{"formula": "Er2CuGe4O12", "sg": "P-1", "xc": "Boltzmann equation in r²SCAN", "remark": "without scattering by spins", "ratio of maximum to minimum directional lattice thermal conductivity at 300 K from the Boltzmann transport equation with the r2SCAN functional": 1.38, "minimum over directions of the lattice thermal conductivity κ_l at 300 K from r2SCAN Boltzmann transport [W/(m·K)]": 3.51, "r2SCAN direction-averaged lattice thermal conductivity κ_L at 300 K [W/(m·K)]": 4.25}
{"formula": "Cu-Zn compound Cu2Zn", "sg": "P-3m1", "xc": "phonons alone in r²SCAN, at 300 K", "conduction-electron mean free path at 300 K calculated with r2SCAN plus any correction for spin-orbit interaction [nm]": 24.9, "ρ_ph(300 K) [micro-ohm cm]": 3.28}
{"formula": "LiScS2", "sg": "R-3m", "case": "(10-14) surface", "xc": "r²SCAN", "surface energy per unit area [J m⁻²]": 0.51}
{"formula": "ZrAsSe", "sg": "P4/nmm", "xc": "r²SCAN", "average volume per atom [Å³ per atom]": 19.9}
{"formula": "iron indium titanium oxide FeIn3Ti2O10", "sg": "P2_1", "xc": "derived from displacements and Berry phases for the dielectric response (r²SCAN+U)", "mean polar phonon frequency [cm⁻¹]": 193}
{"formula": "In2AlAs3", "sg": "I-4m2", "xc": "Boltzmann equation in r²SCAN+rVV10", "Wigner coherence term as a fraction of the total lattice thermal conductivity at 300 K (r2SCAN, Boltzmann transport) [%]": 0.43, "ratio of maximum to minimum directional lattice thermal conductivity at 300 K from the Boltzmann transport equation with the r2SCAN functional": 1.58, "minimum over directions of the lattice thermal conductivity κ_l at 300 K from r2SCAN Boltzmann transport [W/(m·K)]": 12.76, "mean ratio of phonon line width to phonon frequency at 300 K (DFT-BTE, r2SCAN) [%]": 0.65, "average lattice thermal conductivity at 300 K (r2SCAN+rVV10) [W/(m·K)]": 17.7}
{"formula": "Na2Er(CO3)(PO4)", "sg": "P2_1/m", "xc": "PBE0", "remark": "4f levels left out", "calculated direct band gap [eV]": 7.16, "bandgap calculated with spin–orbit coupling (SOC) [eV]": 7.15}
{"formula": "ordered CuTe0.5S0.5", "sg": "P-4m2", "case": "(1 1 1) face", "xc": "r²SCAN", "surface energy per unit area [J m⁻²]": 0.47}